DFT results

Compound; Symmetry; System; Theory; Result
monoclinic silver copper selenide (AgCuSe6); C2/m; +2% biaxial strain in the (100) plane; vdW-DF2; D(E) averaged from about 0.2 eV below to about 0.2 eV above E_F 0.347 states/eV per atom
orthorhombic Lu-Zn-Ni compound Lu2ZnNi2; Immm; -4.5% uniaxial strain along [100]; GGA-PBEsol; cell volume per atom 17 Å3/atom
cubic barium lead hafnium oxide (BaPbHf2O6); Fm-3m; -; r²SCAN; ΔH_f -3.2 eV per atom
hexagonal Pd-Cd compound Pd2Cd; P63/mmc; -; PET-OMat-S (machine-learned potential); "elastic stiffness constant C44 15.76 GPa; Hill-averaged Poisson ratio 0.381; longitudinal acoustic velocity (polycrystalline average) 3.966 km/s; v_t (polycrystal) 1.739 km/s; Debye temperature from elastic constants 227.2 K"
hexagonal Ti-Ni compound TiNi5; P63/mmc; -; optB86b-vdW; D(E) averaged from about 0.4 eV below to about 0.4 eV above E_F 1.291 states/eV per atom
MnP-type zirconium monotelluride; -; at 1 GPa; LAK; D(E) averaged from about 0.2 eV below to about 0.2 eV above E_F 0.379 states/eV per atom
tetragonal Ta-Mo-Pd compound Ta2MoPd9; P4/mmm; +2.4% biaxial strain in the (001) plane; r²SCAN; net magnetization 0.3 μB per atom
orthorhombic Mn-Fe-Co compound Mn2FeCo; Amm2; +0.5% biaxial strain in the (001) plane; PET-MAD-S 1.6 (machine-learned potential); cell volume per atom 10 Å3/atom